{"formula": "cubic inverse perovskite Ca₃GeO (110)", "case": "top layer a half-occupied layer of Ca, then CaGeO, from the bulk band edges", "xc": "HSE", "remark": "The ionisation energy lies outside the usual range, so it may be wrong", "electron affinity [eV]": 1.18}
{"formula": "rhombohedral MgCdO₂ (101̄4)", "sg": "No. 166", "case": "top layer O, then MgCd, from the bulk band edges", "xc": "HSE", "electron affinity [eV]": 2.80}
{"formula": "monoclinic Ag₂In₂SeS₃ (001)", "sg": "No. 5", "case": "top layer Ag, then Se, from the bulk band edges", "xc": "HSE", "electron affinity [eV]": 4.71}
{"formula": "trigonal Ba₃CaBi₂O₉ (0001)", "sg": "No. 164", "case": "top layer a half-occupied layer of Ca, then Ba, from the bulk band edges", "xc": "r²SCAN", "electron affinity [eV]": 3.10}
{"formula": "orthorhombic Ca₂BiO₂(AsO₄)", "sg": "No. 36", "case": "(010) face, top layer 2 O, then OAs, from the bulk band edges", "xc": "HSE", "electron affinity [eV]": 3.02}
{"formula": "orthorhombic SrLaAgSeS₂ (011)", "sg": "No. 63", "case": "top layer Ag, then S, from the bulk band edges", "xc": "HSE", "electron affinity [eV]": 3.78}
{"formula": "rhombohedral ZnB₉N (101̄1)", "sg": "No. 166", "case": "top layer 3 B, then B, from the bulk band edges", "xc": "r²SCAN", "electron affinity [eV]": 3.82}
{"formula": "half-Heusler DyPtSb (100)", "case": "top layer Pt, then DySb, from the bulk band edges", "xc": "HSE", "remark": "4f levels left out", "electron affinity [eV]": 3.49}
{"formula": "tetragonal Cd₅TeS₄ (001)", "sg": "No. 119", "case": "top layer a half-occupied layer of Cd, then S, Cd, S, Cd, S, Cd and S, from the bulk band edges", "xc": "HSE", "electron affinity [eV]": 4.19}
{"formula": "orthorhombic Y2TiO5", "sg": "Pnma", "case": "(210) surface, ending in 4 O over O, from the bulk band edges", "xc": "HSE", "electron affinity [eV]": 2.12}
{"formula": "Sr2InIrO6", "sg": "P21/c", "case": "(011) surface, ending in half a plane of In over O, from the bulk band edges", "xc": "r²SCAN", "electron affinity [eV]": 4.29}
{"formula": "orthorhombic SnGe₃O₈ (011)", "sg": "No. 71", "case": "top layer 2 O, then SnGe, from the bulk band edges", "xc": "r²SCAN", "electron affinity [eV]": 6.24}
{"formula": "monoclinic AgInTeS (010)", "sg": "No. 9", "case": "top layer Ag, then InTeS, from the bulk band edges", "xc": "HSE", "electron affinity [eV]": 4.64}
{"formula": "tetragonal perovskite SrSnO₃ (001)", "case": "top layer SnO₂, then SrO, from the bulk band edges", "xc": "r²SCAN", "electron affinity [eV]": 3.43}
{"formula": "orthorhombic Rb₂AgCl₃ (100)", "sg": "No. 62", "case": "top layer Rb, then Cl, from the bulk band edges", "xc": "r2SCAN+rVV10", "electron affinity [eV]": 2.15}
{"formula": "Mg3Se2S", "sg": "Cc", "case": "(010) surface, ending in Mg2SeS over Mg2Se2, from the bulk band edges", "xc": "r2SCAN+rVV10", "electron affinity [eV]": 3.04}